{"formula": "ZnO (P63mc) at a doping level of 1.2×10²¹ cm⁻³ (2.78% substitution of O by Se)", "case": "periodic neutral impurities, r2SCAN lattice of the undoped host, spin-orbit coupling neglected", "xc": "LAK on r2SCAN geometries", "remark": "not checked against measurements", "number of itinerant carriers in the host bands per dopant": 0.00}
{"formula": "Sb-doped 4H-SiC (P6₃mc, 3.0×10²¹ cm⁻³, 6.25% of C sites substituted)", "case": "periodically repeated neutral dopants, h site coordinated by 4 Si, r2SCAN lattice constants of the pristine host, site symmetry 3m, no SOC", "xc": "TASK on r2SCAN geometries", "remark": "not checked against measurements; another form is close in energy, and other methods may prefer it; one dopant per cell can't show mixed charge states", "number of itinerant carriers in the host bands per dopant": 0.00}